With LAK on r²SCAN geometries, we obtain for an O atom (neighbours Ga at 1.89 Å (which has 4 O), Zn at 1.99 Å (4 O), Ga at 2.10 Å (4 O), In at 2.25 Å (5 O); 2.25 Å from the defect) at an O vacancy (charge +1; the missing O was bonded to 1 In, 1 Ga and 2 Zn; nearest metals Ga at 1.8 Å, Zn at 2.0 Å, In at 2.3 Å, Zn at 2.6 Å and Ga at 3.5 Å) in InGaZnO4 (amorphous, low density, 5.53 g/cm³) (remark: a learned potential made the glass; this form is never the stable one in HSE06) a net s spin on the atom (in its PAW sphere) of 0.008 electrons and a net p spin on the atom (in its PAW sphere) of 0.044 electrons.
Calculations on dissolved Cu in Ta4N3 (I4/mmm) (an ordered alloy, rich limits set by the pure elements or spontaneous vacancies, ignoring other compounds) with r2SCAN (remark: this method missed its lab check) yield an equilibrium activation energy of diffusion by Ta vacancies, from its most stable site (Ta-rich) of 4.36 eV and an equilibrium activation energy of diffusion by Ta vacancies, from its most stable site (N-rich) of 4.08 eV.
With PBEsol, we obtain for the O–vacancy complex (O(Se)–V(W)) in 2H-WSe2 (2H phase, experimental lattice parameters, 0 charge state, Cs symmetry) (remark: the ground state's spin is unsure) a mean distance from O to 2 W neighbours (for the defect's O) of 1.952 Å.
With ωB97M-V//ωB97X-D3(BJ), we obtain for the gas-phase dissociative electron attachment e⁻ + MoF2Cl3 → MoFCl3⁻ + F (remark: not checked against measurements) a thermochemical threshold energy at 0 K of 0.65 eV.
Calculations on SiHClI⁻ formation by electron attachment to gas-phase SiHCl2I with loss of a neutral chlorine atom with B2GP-PLYP-D3(BJ)//ωB97X-D3(BJ) (remark: not checked against measurements) yield a thermochemical threshold energy at 0 K of 2.02 eV.
Calculations on a thermal ALD TaSi2 film grown on the Si-terminated (10-12) face of TaSi2 by pulsing Ta(C5H5)(CO)4 first and SiH3CH3 second (doses: 10 Pa for 2 s then 100 Pa for 10 s, with 5 s purges) with a mean-field microkinetic model on optB88-vdW//rev-vdW-DF2 (worse than guessing on published processes) (remark: this model missed its lab check; the model has no sink for the precursor's carbon, so any that stays limits growth; saturation is unsure, as dense layers rebuild the surface; no growth of TaSi2, with solid SiC favoured; that may be false, as this functional puts deposition too far uphill) yield a net Si growth per cycle (300 °C) of 0.00 atoms/nm², a net Ta growth per cycle (300 °C) of 0.00 atoms/nm², a net Si growth per cycle (400 °C) of 0.00 atoms/nm² and a net Ta growth per cycle (400 °C) of 0.00 atoms/nm².
Calculations on reacted AlMe3 (split into C2H6Al (on O) and CH3 (on Mo)) on p(2×1)-O/Mo(110) (0.5 ML, threefold hollow) (coverage 0.89 × 10¹⁴ cm⁻²) with r²SCAN on r²SCAN+rVV10 geometries (remark: other products may be lower) yield a work function with the adsorbate of 4.74 eV.
Calculations on the recoil ejection of OH from the surface of rearranged form of amorphous SiO2 with OH (individual trajectory after a 7.304 eV surface-normal kick toward the vacuum on OH as a whole, linked to the slab by 1 O–Si bond, its O located 0.31 Å below the uppermost atom, 1.45 nm² cell at 0 K) with r²SCAN molecular dynamics (remark: a learned potential made the glass) yield a largest displacement in the slab (as the OH comes clear) of 1.10 Å.
With r²SCAN ΔSCF, we obtain for a Zn atom (with a share of the trapped electrons; neighbours O at 2.00, 2.02 and 2.07 Å; nearest metal Ga at 2.38 Å; 3.23 Å from the defect) at interstitial H (charge -1; as a hydroxyl; nearest metals Ga at 2.3 Å, Zn at 2.4 Å, Ga at 2.7 Å, Ga at 2.8 Å and Zn at 2.9 Å) in amorphous Ga-Zn oxide (Ga:Zn = 1:2) (remark: not checked against measurements; a learned potential made the glass; metals trap two of the electrons, and in HSE06 such forms are almost never as stable as charge +1; without the cell's charged background, about 0.2 eV higher per unit of positive charge) a core-level Zn 2p binding-energy shift (relative to its element's mean in the defect-free film) of -0.30 eV.
With HSE06, we obtain for the Zn–vacancy pair moving on the Al sublattice in α-Al2O3 (path: the lowest for long-range travel along one line, charge -4) (remark: the pair may not be bound; a rival form or path lies close; not checked against measurements) a migration volume (positive if pressure raises the barrier) of 4.4 Å³, a slope of the migration barrier with tensile biaxial strain in the (001) plane of -148 meV/%, a slope of the migration barrier with tensile strain under uniaxial stress along [100] (minimum over orientations) of -151 meV/% and a slope of the migration barrier with tensile strain under uniaxial stress along [100] (maximum over orientations) of 32 meV/%.
With CCSD(T)//PBE0-D3(BJ), we obtain for the gas-phase reaction VBr → V + Br (remark: a ground state's spin is unsure; a large T1 diagnostic) a bond dissociation enthalpy at 298 K of 345.4 kJ/mol.
Calculations on ThSi2-type YSi2 (I41/amd) (r2SCAN structure) with r²SCAN + SOC yield a ballistic conductance per area (across the (001) plane) of 0.651 ×10¹⁵ S/m², a ballistic conductance per area (across the (100) plane) of 0.542 ×10¹⁵ S/m², a ballistic conductance per area (across the (110) plane) of 0.571 ×10¹⁵ S/m², a ballistic conductance per area (across the (101) plane) of 0.556 ×10¹⁵ S/m² and a ballistic conductance per area (across the (111) plane) of 0.579 ×10¹⁵ S/m².
Calculations on the electron-impact fragmentation of BHCl gas into the cation BCl⁺ and the atomic anion H⁻ with ωB97M-V//ωB97X-D3(BJ) (remark: not checked against measurements) yield a thermochemical threshold energy at 0 K of 11.77 eV.
Calculations on the reaction cyclo[CH2CH2CH2CH2CH]* → cyclo[CH2CH2CH2CHCH]* + H* on Si-terminated TiSi(210) (axes b < c < a) with harmonic transition-state theory on rev-vdW-DF2 (remark: this method missed its lab check on barriers) yield a log10 of the forward rate constant in s⁻¹ (200 °C) of 8.8, a log10 of the forward rate constant in s⁻¹ (300 °C) of 9.5, a log10 of the forward rate constant in s⁻¹ (400 °C) of 10.0 and a log10 of the backward rate constant in s⁻¹ (300 °C, per site at unit coverages) of 9.5.
With r²SCAN+rVV10//rev-vdW-DF2, we obtain for CH2NH adsorbed on the Co(0001) surface (remark: the same calculation in rev-vdW-DF2 missed its lab check on binding energies) a harmonic free energy of adsorption at 10 Pa (200 °C) of -0.41 eV, a harmonic free energy of adsorption at 10 Pa (300 °C) of -0.14 eV and a harmonic free energy of adsorption at 10 Pa (400 °C) of 0.13 eV.
Calculations on Mo diffusion by exchange with a vacancy in TiRu (#221) (on the Ru sublattice, in a pair with one Ru vacancy) with optB86b-vdW on r²SCAN geometries (remark: the same calculation in r2SCAN missed its lab check; an upper bound) yield an activation energy of diffusion at a fixed vacancy concentration of 4.18 eV.
Calculations on W on Hf's site in monoclinic HfO2 (P21/c) (net spin 2 μB at charge 0 and 3 μB at charge -1) with r2SCAN (remark: from an extrapolated curve; such values missed their lab check) yield a relaxation energy (charge -1, from the geometry of charge 0) of 1.20 eV and a Huang Rhys factor (charge -1, from the geometry of charge 0) of 42.
Calculations on gaseous Cu(hfac)(vtms) (name: (hexafluoroacetylacetonato)(vinyltrimethylsilane)copper) with binary-encounter-Bethe (BEB) theory on Hartree-Fock orbitals with an ωB97M-V threshold (remark: not checked against measurements; its ionization threshold is unsure; Hartree-Fock's electronic state may differ from DFT's) yield a total electron-impact ionization cross section at 10 eV of 0.152 Å², a total electron-impact ionization cross section at 12 eV of 0.518 Å², a total electron-impact ionization cross section at 15 eV of 1.91 Å², a total electron-impact ionization cross section at 20 eV of 6.54 Å², a total electron-impact ionization cross section at 30 eV of 16.3 Å² and a total electron-impact ionization cross section at 50 eV of 26.8 Å².
With r²SCAN on HSE06 geometries, we obtain for the N self-interstitial (N(i)) in zinc-blende BN (charge +1, spin 1, about D2d symmetry, nucleus: B with 4 N at 1.55 to 1.56 Å, 6.04 Å from the atom with the most spin, mean of 8 alike) a quadrupole coupling eQVzz/h of ¹¹B of 0.06 MHz and a net spin on the atom (in its Voronoi cell) of 0.001 electrons.
With B2GP-PLYP-D3(BJ)//ωB97X-D3(BJ), we obtain for the gas-phase dissociative ionization e⁻ + TiCl4 → TiCl3 + Cl⁺ + 2 e⁻ (remark: not checked against measurements) a thermochemical threshold energy at 0 K of 16.90 eV.
Calculations on the reaction Al(N(CH3)2)(acac)* → Al(acac)* + N(CH3)2* on Al-terminated RuAl(100) (acac: acetylacetonate) with r²SCAN+rVV10//rev-vdW-DF2 (remark: the same calculation in rev-vdW-DF2 missed its lab check) yield an activation barrier from the adsorbed reactant of 1.70 eV.
With r2SCAN, we obtain for AlNbRu2 (#225) (remark: not checked against measurements; it has a gap in HSE06, so may be no metal) a product ρλ of resistivity and mean free path (constant mean free path) of 223 ×10⁻¹⁶ Ω m².
With PW6B95-D3(BJ)//ωB97X-D3(BJ), we obtain for the vapor-phase oxidative addition (OA) step W(CO)5 + HI → WHI(CO)5 (remark: the same calculation in ωB97M-V missed its lab check on transition metals' reaction enthalpies) a reaction enthalpy at 298 K of -124.2 kJ/mol.
Calculations on NH3-assisted hydrolysis of the Si–Ge bond in the SiGe cluster model Si(GeH3)(OH)2-GeH3 in aqueous solution (with 3 extra explicit water molecules and 1 M etchant, via an associative route) with ωB97M-V/SMD//B3LYP-D4 (remark: this method missed its lab check) yield an electronic energy of the reactant complex relative to the separated reactants of -52.7 kJ/mol, an electronic energy of the first transition state relative to the separated reactants (Si-O forms) of -6.9 kJ/mol, an electronic energy of the first intermediate relative to the separated reactants (adduct) of -9.3 kJ/mol, an electronic energy of the second transition state relative to the separated reactants (Si-Ge breaks and H transfer) of -7.5 kJ/mol, an electronic energy of the second intermediate relative to the separated reactants (with the bond broken and a new group on the center) of -72.4 kJ/mol and an electronic energy of the third transition state relative to the separated reactants (H transfer) of -44.4 kJ/mol.
Calculations on the gas-phase dissociative electron attachment e⁻ + Mg(NEt2)(OH) → Mg(NEt2) + OH⁻ with ωB97M-V//ωB97X-D3(BJ) (remark: not checked against measurements) yield a thermochemical threshold energy at 0 K of 3.09 eV.
With HSE06+rVV10 on r²SCAN+rVV10 geometries, we obtain for single Li atom on free-standing monolayer 1H-MoS2 with a V_MoS6 vacancy complex (one Mo and its six S neighbours missing) (remark: the same calculation in r2SCAN+rVV10 missed its lab check; the empty opening is metastable) a binding energy (at its deepest site, against the free atom, positive if bound) of 3.41 eV, an energy relative to the free atom (at the transition state for passing through) of -3.48 eV, an energy relative to an adatom on the pristine sheet (at its deepest site) of -1.48 eV and an energy relative to an adatom on the pristine sheet (at the transition state for passing through) of -1.56 eV.
Calculations on ZrB2 (P6/mmm) (AlB2-type structure, in shear on (0001) along [1-100], other stresses relaxed) with RPBE yield a true shear stress (at 1.4% shear strain) of 3.38 GPa, a true shear stress (at 3.5% shear strain) of 8.38 GPa, a true shear stress (at 7% shear strain) of 16.3 GPa, a true shear stress (at 10.5% shear strain) of 23.4 GPa, a true shear stress (at 14% shear strain) of 29.4 GPa and a true shear stress (at 17.5% shear strain) of 34.1 GPa.
Calculations on an O atom (neighbours Ga at 1.87 Å (which has 4 O), Zn at 2.01 Å (5 O), Zn at 2.02 Å (4 O), Zn at 2.09 Å (4 O)) in amorphous In-Ga-Zn oxide (In:Ga:Zn = 1:1:4) (defect-free, quenched sample 3, 1 eV broadening, energy scale calibrated to ZnO's measured peak) with r²SCAN with a full core hole (remark: such values missed their lab check; a learned potential made the glass) yield an onset of the O K-edge absorption (where the cross-section reaches 0.25 Mb) of 532.51 eV, a centroid of the O K-edge absorption (over 528 to 548 eV) of 538.66 eV, a peak energy of the O K-edge absorption (1st of 3 peaks) of 534.5 eV, a peak energy of the O K-edge absorption (2nd of 3 peaks) of 539.3 eV and a peak energy of the O K-edge absorption (3rd of 3 peaks) of 542.3 eV.
Calculations on aqueous H2O2/H3O⁺ oxidation of the In-As bond in the InAs model cluster In(OH)2(H2O)-AsH2 (3 extra waters included explicitly, relative to the preassociated etchant at 1 M, multistep oxidation path) with r²SCAN-D4/SMD//B3LYP-D4 (remark: this method missed its lab check; B3LYP-D4 and ωB97M-V disagree, so the saddle may be misplaced; the metal has fewer neighbors than in many solids, so may react far more easily than its film; the metal may hold too few waters; ωB97M-V's barriers on metals are below measured ones) yield a Gibbs energy barrier at 25 °C (largest rise from the reactants or any minimum reached first, even off the path) of 72.4 kJ/mol and a log10 of the Eyring rate per bond in s⁻¹ (25 °C, 1 mol/L of preassociated etchant) of 0.1.
With PBE0-D3(BJ)/SMD//B3LYP-D4 with no outer waters, we obtain for the aqueous conversion of [MoCl2(OH)3(H2O)]⁻ (distorted octahedral, triplet) to [MoOCl2(OH)(H2O)]⁻ (trigonal bipyramidal, singlet) (balancing H2O in the liquid state) (remark: not checked against measurements) a standard Gibbs energy change at 25 °C of 31.2 kJ/mol.
Calculations on the reaction W((CH3)3CN)2(CH3NCH2)(N(CH3)2)* → W((CH3)3CN)2(N(CH3)2)* + CH3NCH2* on W(110) with optB88-vdW//rev-vdW-DF2 (remark: this method puts whole depositions too far uphill) yield a reaction energy (each species adsorbed separately) of -0.74 eV.
Calculations on the gas-phase dissociation NMe2⁺ → NMe + CH3⁺ (parent molecule: dimethylaminyl radical) with ωB97M-V//ωB97X-D3(BJ) (remark: not checked against measurements; a ground state's spin is unsure; the ion is taken intact, though it has a lower isomer) yield a dissociation energy at 0 K of 4.00 eV.